First-principles data

mBEEF predicts that the (010) surface of HfTiNiSi3 in Amm2 (7.4 Å film) has a density of states within about 0.2 eV of the Fermi level of 0.641 states/eV per atom. r2SCAN predicts that a (110) film of Pt3Pd2 (about 8 Å thick ({100} on the underlying cubic axes), with Au for the outermost Pd) has a density of states within about 0.2 eV of the Fermi level of 1.380 states/eV per atom. PBEsol gives the (110) surface of CsCl-type RhGa (6.4 Å film) a density of states within about 0.2 eV of the Fermi level of 0.520 states/eV per atom. LDA gives a (110) film of Rb3Bi (about 10 Å thick, with Na for the outermost Rb) a density of states within about 0.2 eV of the Fermi level of 0.556 states/eV per atom. PBEsol gives a thin film exposing the (10-10) face of Co3AuSn2 (about 11 Å thick (on the ordered crystal's own axes), with Si for the outermost Sn) a density of states within about 0.2 eV of the Fermi level of 0.945 states/eV per atom, a spin polarisation near the Fermi level of -28.58 % and a largest spin moment on one atom of 1.126 μB. r2SCAN gives the (11-20) surface of CoAgCu2 in R3m (5.2 Å film) a density of states within about 0.2 eV of the Fermi level of 0.431 states/eV per atom, a spin polarisation near the Fermi level of -23.75 % and a largest spin moment on one atom of 2.091 μB. HSE12 predicts that the (100) surface of TbNi2B2C in I4/mmm (7.0 Å film) has a density of states within about 0.2 eV of the Fermi level of 0.241 states/eV per atom, a spin polarisation near the Fermi level of 3.30 % and a largest spin moment on one atom of 5.992 μB. HSE06 predicts that the (0001) surface of Fe4Co3 in R-3m (17.0 Å film) (remark: doubtful) has a density of states within about 0.2 eV of the Fermi level of 0.262 states/eV per atom and a spin polarisation near the Fermi level of -10.81 %. vdW-DF gives the (100) surface of SrCa2Ga2 in I4/mmm (9.7 Å film) a density of states within about 0.2 eV of the Fermi level of 0.797 states/eV per atom. PBEsol gives the (0001) surface of Pt6Ga8Si in R-3 (10.5 Å film) a density of states within about 0.2 eV of the Fermi level of 0.359 states/eV per atom. r2SCAN+D3(BJ)-ATM predicts that the (10-11) surface of Ti7Sn4 in R-3m (14.3 Å film) has a density of states within about 0.2 eV of the Fermi level of 0.965 states/eV per atom. PBEsol predicts that RuCo2GeSi2 in P4mm has a density of states within about 0.2 eV of the Fermi level of 0.639 states/eV per atom, a spin polarisation near the Fermi level of -26.88 %, a shear modulus (Hill average) of 50.40 GPa, a Young's modulus (Hill average) of 139.9 GPa, an elastic constant C11 of 309.5 GPa and an elastic constant C12 of 201.6 GPa. TASK predicts that a (001) film of LiInF3 (about 13 Å thick (on the ordered crystal's own axes), with Tl for the outermost In) has a density of states within about 0.2 eV of the Fermi level of 0.232 states/eV per atom. HSE06 predicts that the (001) surface of CrIrCo2 in Cmcm (4.0 Å film) has a density of states within about 0.2 eV of the Fermi level of 0.306 states/eV per atom, a spin polarisation near the Fermi level of 0.27 % and a largest spin moment on one atom of 3.052 μB. WC predicts that the (110) surface of VPt8 in I4/mmm (11.7 Å film) has a density of states within about 0.2 eV of the Fermi level of 1.091 states/eV per atom. HSEsol predicts that the (110) surface of RhCo2Al3 in P4/mmm (4.1 Å film) has a density of states within about 0.2 eV of the Fermi level of 0.338 states/eV per atom, a spin polarisation near the Fermi level of -11.66 % and a largest spin moment on one atom of 1.726 μB.